orthorhombic Cr3O4 (space group No. 71) / HSE06 / band gap by HSE06: 0.54 eV
orthorhombic BSi2Ta5 (space group No. 69) / PBE / density: 13.35 g/cm³ / energy above competing phases: 22 meV/atom / cohesive energy: 7.63 eV/atom / states at Fermi level: 0.21 per eV per atom
BaFeBe2H8 (space group R-3m) / r2SCAN / volume: 13 Å³/atom
Co4B6O13 (space group I-43m) / r2SCAN+U / density: 4.02 g/cm³ / energy above competing phases: -50 meV/atom